Computed values

Formula	Symmetry	Case	Functional	ΔHf (EF = E_VBM + Eg/2) [eV]
MoTe2	P-6m2	N on Te's site, site 2h at 1/3 2/3 0.08, in the growth that favours it most	r²SCAN+rVV10 with HSE06 band edges	1.69
Ta6O13(TeO3)2	P63/m	thulium atom occupying a tellurium lattice site, in the growth that favours it most	r²SCAN+rVV10 with HSE06 band edges	0.88
B3 BeS	-	interstitial sulfur, in the growth that favours it most	r²SCAN with HSE06 band edges	4.07
Ca3(BO3)2	R-3c	Cl on O's site, in the growth that favours it most	r²SCAN with HSE06 band edges	2.68